HSE06@PBE predicts that HGaO2 [P213] has a calculated band gap of 4.38 eV. As measured, HGaO2 (α, orthorhombic, Pnma) has an optical gap of 5.27 eV (direct allowed, sol-gel film on quartz annealed at 300 C, UV-VIS absorption).
DFT (PBEsol) predicts that Cs2NaLuCl6 [Fm-3m] (on the lattice of Cs2NaLaCl6) has a calculated smallest direct gap of 4.832 eV.
PBE+U gives CsRb₂Ni₂F₇ [I4/mmm] a volume of 16.4 Å³ per atom.
r2SCAN meta-GGA gives K₅AgS₃ [P6̄2m] (+1.5% biaxial strain in the (0001) plane) a calculated smallest direct gap of 1.532 eV.
r2SCAN meta-GGA predicts that NbTi₂W₃N₆ [P3m1] has a density of states within about 0.4 eV of the Fermi level of 0.394 states/eV per atom.
DFT-LDA gives LiPSe₂ [Cc] a calculated band gap of 0.81 eV.
DFT (PBE) gives cubic perovskite SrTaO₃ a density of states within about 0.2 eV of the Fermi level of 0.238 states/eV per atom, a shear modulus (Hill average) of 80.61 GPa, a Young's modulus (Hill average) of 211.1 GPa, an elastic constant C11 of 377.0 GPa, an elastic constant C12 of 88.03 GPa and an elastic constant C44 of 53.38 GPa.
PBEsol0 gives YScGaN₃ [I4mm] (on the lattice of YScInN3) a calculated smallest direct gap of 1.848 eV.